First-principles data

| Formula | Symmetry | System | Theory | Result |
|---|---|---|---|---|
| HfV4C3 | P6_3/mmc, hexagonal | ε = +2% along [0001], all other strain components zero | r²SCAN | average nearest-neighbour interatomic distance 2.158 Å; smallest first-neighbour distance of carbon 2.006 Å; largest C–ligand distance in the first coordination shell 2.104 Å |
| PtNi3Si4 | Pm | +1.12% shear strain between [100] and [010] | GGA-PBE | average nearest-neighbour interatomic distance 2.322 Å; smallest first-neighbour distance of nickel 2.263 Å; largest Ni–ligand distance in the first coordination shell 2.802 Å |
| PtHgSe2 | C2/m, monoclinic | - | GGA-PBE | average nearest-neighbour interatomic distance 2.490 Å; unit-cell edge length b 3.700 Å; lattice parameter c 6.424 Å; angle between the a and c axes of the conventional cell 105.1 °; mean distance between the mercury site and the 2 closest atoms 2.547 Å |
| Al5NP2As2 | R3m, rhombohedral | using the Ga5NP2As2 cell parameters | r²SCAN | average nearest-neighbour interatomic distance 2.253 Å; mean radius of the first coordination shell around the aluminum site 2.320 Å |
| WMo3O12 | Pm, monoclinic | +2.4% equibiaxial strain in (001), other strain components zero | rVV10 | average nearest-neighbour interatomic distance 1.790 Å; smallest first-neighbour distance of tungsten 1.712 Å; largest W–ligand distance in the first coordination shell 2.216 Å |
| hafnium oxide (HfO2) | - | freestanding sheet | GGA-PBE | average nearest-neighbour interatomic distance 2.115 Å; thickness between the outermost atoms 1.944 Å; cell parameter a 3.254 Å; mean distance between the oxygen site and the 3 closest atoms 2.115 Å |
| W4Se7Te | P3m1, trigonal | -3.6% equibiaxial strain in (0001), other strain components zero | PBE+D3(BJ) | average nearest-neighbour interatomic distance 2.530 Å; smallest first-neighbour distance of selenium 2.509 Å; largest Se–ligand distance in the first coordination shell 2.517 Å |
| Sn2P | I4_1/amd, tetragonal | +2.25% equibiaxial strain in (001), other strain components zero | GGA-PBEsol | average nearest-neighbour interatomic distance 2.746 Å; smallest first-neighbour distance of tin 2.746 Å; largest Sn–ligand distance in the first coordination shell 3.101 Å |